Computed values

crystal  system  functional  remark  reaction energy before product desorption, relative to the separated reactants [eV]  energy cost of desorbing the volatile by-product [eV]
amorphous Si2N2O with 1.7 NH2, 3.4 OH and 3.4 NH per nm²  reaction O-H* + BCl3 → O-BCl2* + HCl, 1.18 nm² cell  r2SCAN+rVV10  not checked against measurements; its edge-sharing tetrahedra may be unusually reactive; one patch of a glass that a learned potential made; the adsorbed by-product has given its proton to another atom; the slab has a lower form  -1.56  0.75